r2SCAN+rVV10 run on methylated a-SiO2 slab modeling SiOCH, bearing 2.8 Si-CH3 groups and 1.4 OH groups per nm², reaction OH* + OctPO3H2 → C8H18O3P* + H2O (OctPO3H2 = octylphosphonic acid), in-plane cell area 2.90 nm² (remark: one patch of a glass that a learned potential made; the slab may have a lower form) finished: H–O separation at the saddle point for the bond that forms = 1.00 Å, Si–O separation at the saddle point for the bond that forms = 1.68 Å, O–H separation at the saddle point for the bond that breaks = 1.61 Å, Si–O separation at the saddle point for the bond that breaks = 2.24 Å, lower limit of the transition-state imaginary frequency = 104 cm^-1, ΔE_ZPE of the transition state with respect to the isolated reactants = 0.09 eV